At the DFT-PBEsol level, CsSrBrCl2 [P4mm] shows an electron effective mass of 0.40 m0.

At the DFT-PBEsol level, the (11-20) surface of α-GeTe [R3m] (8.5 Å film) (remark: doubtful: it includes the strain energy of another functional's geometry) shows a surface energy of 0.36 J/m^2.

According to DFT-PBEsol, NaBO2 [P21/c] has a density ρ of 2.081 g/cm³, a mean nearest-neighbour distance of 1.588 Å, a lattice parameter a of 6.143 Å, a lattice constant b of 4.479 Å, a c-axis lattice parameter of 8.086 Å and an angle β between the conventional lattice vectors a and c of 109.2 deg. In experiments on NaBO2 (R-3c), the density is 2.46 g/cm³ (298 K).

At the DFT-PBE level, TaW3Si8 [Pmmm] shows an electronic density of states near the Fermi level (within about 0.4 eV) of 0.214 states/eV per atom.

At the DFT-PBEsol level, a (100) slab of Ag2NiSn (film thickness ~9 Å, plane indexed on the ordered lattice, Co replacing the outermost Ni atoms) shows an electronic density of states near the Fermi level (within about 0.2 eV) of 0.771 states/eV per atom, a spin polarisation in the vicinity of the Fermi level of -29.42 % and a maximum site-projected spin moment of 1.282 μ_B.

At the r2SCAN+rVV10 level, the (11-20) surface of GeSi3 [R3m] (11.6 Å film, hydrogen-capped) shows a calculated VBM–CBM gap of 1.12 eV.

According to DFT-r2SCAN, P substituting for C (next to 2 Hf and 4 Ta) in HfTaC2 [P4/mmm] (1 in 16) has an electronic density of states near the Fermi level (within about 0.4 eV) of 0.228 states/eV per atom.

According to DFT-r2SCAN, Co substituting for Fe in epsilon-FeSi [P213] (1 in 16) (remark: doubtful: the moment doesn't fit the electron count, so bands are partly filled on this k-mesh) has a net spin magnetization integrated over the cell of 15.96 μ_B and a maximum site-projected spin moment of 1.390 μ_B.

According to PET-OMat-S (machine-learned potential), ordered Hf0.75Ti0.25 [Imm2, #44] has a mixing energy relative to Hf and Ti in the P63/mmc structure of 30.16 meV/atom.

According to DFT-PBE, a sheet of SnGeSe2 [Pmc21] (2 layers) (remark: doubtful) has an E_vac − E_CBM of 3.94 eV.

According to DFT-PBEsol, the (0001) face of TaGeSi [P3212, #153] (11.1 Å thick) has a calculated VBM–CBM gap of 0.00 eV. In the lab, bulk TaGeSi (phase not stated) shows a band gap of 0 eV (metallic, no gap).

At the DFT-PBE level, a neutral Ba vacancy (V_Ba) in inverse perovskite lithium barium fluoride (supercell size: 40 atoms) shows a net spin magnetization integrated over the cell of 2 μ_B and a maximum site-projected spin moment of 0.080 μ_B.

At the DFT-PBE level, the (001) face of silicon-I (16.3 Å film with H-terminated surfaces) shows a calculated minimum direct band gap of 0.970 eV. Experiment gives bulk Si (Fd-3m) a smallest direct gap of 3.4 eV (300 K).

At the DFT-PBE level, a P-for-Se substitution (P_Se) in PdTeSe [P3m1, #156] (1 of 9 replaced) shows an electronic density of states near the Fermi level (within about 0.4 eV) of 0.443 states/eV per atom.

According to DFT-r2SCAN, the (100) surface of Ti5VN6 [C2/m] (6.3 Å film) has an electronic density of states near the Fermi level (within about 0.2 eV) of 0.422 states/eV per atom.

At the DFT-r2SCAN level, Zn4Hg5S3Te6 [P1, #1] shows an average distance between Zn and its 4 nearest neighbours of 2.577 Å.

At the MACE-MPA-0 (machine-learned potential) level, Co2Ni3Cu [Cm] shows a ΔE_f of 0.04 eV/atom.

According to DFT-PBE, the (11-20) face of AgAl [R-3m, #166] (7.4 Å thick) has an electronic density of states near the Fermi level (within about 0.2 eV) of 0.343 states/eV per atom.

At the DFT-PBEsol level, Li4TaBiNb2O12 [C2, #5] (remark: doubtful: the cell and its end members may not have kept one structure) shows an energy of mixing ΔE_mix (reference states: Li2TaNbO6 and Li2BiNbO6, both in space group C2/m) of 19.28 meV/atom.

According to RPBE, a neutral native In interstitial (In_i) in Au2In3Sn [R3m, #160] (24-atom simulation cell, with respect to the elemental phases) (remark: doubtful: it includes the strain energy of another functional's geometry) has a defect formation energy of 2.47 eV.

According to BLYP, the (001) surface of TiNiGe [Pnma] (3.5 Å film) (remark: doubtful: it includes the strain energy of another functional's geometry) has a surface energy of 1.33 J/m^2.

At the DFT-PBEsol level, ordered Ga0.5Al0.5ScO3 [R3, #146] shows an electron effective mass of 0.70 m0.

At the PBE+D3(BJ) level, the (100) face of Cd2ZnS2Se [Imm2, #44] (8.1 Å thick) shows a calculated minimum direct band gap of 1.812 eV.

At the DFT-PBEsol level, HfMoFe2Sb2 [R3m, #160] shows an average volume per atom of 17.2 Å³ per atom.